Calculated properties

| compound | case | functional | remark | result |
|---|---|---|---|---|
| (110) face of silicon capped with hydrogen atoms | reaction SnCl4(g) + H* → SnCl3* + HCl(g) (exchange with a surface group; the two bonds swap partners) at a surface Si atom, A = 1.25 nm² per surface cell | rev-vdW-DF2//r2SCAN+rVV10 | not checked against measurements | barrier height referenced to the adsorbed state 1.69 eV; relative energy of the transition state (zero = separated reactants) 1.36 eV; backward barrier from the adsorbed products 1.76 eV; ΔE‡_overall, largest rise from any state to a subsequent one, desorption step included 1.69 eV |
| amorphous SiO2 with 4.1 OH per nm² | etch step (*O)SiCl3 + HF(g) → *OH + SiCl3F(g) (HF breaking the last Si-O back bond; once the site has reacted with 2 HCl), at the Si that starts bonded to O at 1.61, Cl at 2.01, Cl at 2.03 and Cl at 2.04 Å, whose 1.61 Å bond breaks, 1.45 nm² cell | HSE06-D3(BJ)//r2SCAN+rVV10 with a ωB97M-V cluster correction | r2SCAN+rVV10 missed its lab check on barriers; one patch of a glass that a learned potential made; one site of one small amorphous model; the surface is metastable, as it has a lower form | E_act (adsorbed reactants → TS) 1.50 eV; transition state energy ETS referenced to the free reactants 0.89 eV; backward barrier from the surface-bound products 1.26 eV |